Calculated properties

Crystal	Space group	System	Method	Remark	Result	experimental value
L12 MnNi3	-	-	r²SCAN	-	magnetic moment 1.39 μ_B/atom	saturation moment per atom 1.02 μB (Cu3Au type (L1_2))
Sr2NiGe3	Fmmm	(1 1 1) facet, without spin polarization	r²SCAN	-	E_vac − EF 3.45 eV	-
Ce4AsS3	I4/mmm	-	r2SCAN+rVV10	the magnetic order is undecided	magnetic moment 0.01 μ_B/atom	-
YCu5Sn	Pnma	-	PBEsol	-	density 8.36 g/cm³; energy above the convex hull of competing phases 4 meV per atom; Fermi-level density of states 0.24 per eV per atom	-
Cr2GaN	P63/mmc	-	r²SCAN	-	E_form -0.46 eV per atom	-
Sr3GaN3	P63/m	start: r²SCAN	GW (G₀W₀@r2SCAN)	-	calculated bandgap 1.43 eV	-
ScNi6Ge4	P-6m2	(10-11) surface, no spin	r²SCAN	-	specific surface energy 1.57 J/m^2	-
MgAg2Au	I4/mmm	(1 1 4) facet	r²SCAN	-	specific surface energy 1.05 J/m^2	-
TbMgGa3	Cmcm	-	r²SCAN	-	density 6.35 g/cm³; energy above the convex hull of competing phases 5 meV per atom; Fermi-level density of states 0.37 per eV per atom	-
ordered Cd0.5Zn0.5S	P-4m2	-	r²SCAN	-	E_form -0.88 eV per atom	-
LaSnBi	Cmcm	neutral Bi vacancy (V(Bi)), Bi-rich conditions	r2SCAN+rVV10	-	formation energy 1.32 eV	-
pyrochlore Y2Ti2O7	-	neutral O vacancy (V(O)), O-rich conditions	r²SCAN	-	formation energy 5.53 eV	-